At the HSE06 hybrid DFT level, a nearest-neighbor O_i–Au_Si pair in diamond cubic elemental silicon (charge 0, spin 1/2, about Cs symmetry, nucleus: Si with 4 Si at 2.35 to 2.36 Å, 2.36 Å from the atom with the most spin, mean of 2 alike) (remark: the isotropic part lacks core polarization) shows a ²⁹Si principal hyperfine coupling constant (smallest in magnitude) of -11.3 MHz, a ²⁹Si principal hyperfine coupling constant (intermediate in magnitude) of -12.7 MHz and a largest-magnitude principal component of A(²⁹Si) of -24.7 MHz.